First-principles data

crystal; case; method; remark; result
InSb:Ge (F-43m, N_Ge = 4.5×10²⁰ cm⁻³, 3.12% of Sb sites); ordered neutral dopants, r2SCAN+rVV10 lattice parameters of the pristine host, spin-orbit coupling neglected; TASK on r2SCAN geometries; not checked against measurements; dopant scattering potential for holes (rms matrix element times cell volume, between states 0.48 Å⁻¹ apart and 0.25 eV from the band edge) 43 eV Å³
Fd-3m Ge_(1−x)Be_x with x = 1.56% (6.8×10²⁰ substitutional Be atoms per cm³); periodically repeated neutral dopants, lattice constants fixed at the undoped r2SCAN values, no SOC, L-point conduction band edge; r2SCAN; not checked against measurements; dopant scattering potential for holes (rms matrix element times cell volume, between states 0.55 Å⁻¹ apart and 0.38 eV from the band edge) 62 eV Å³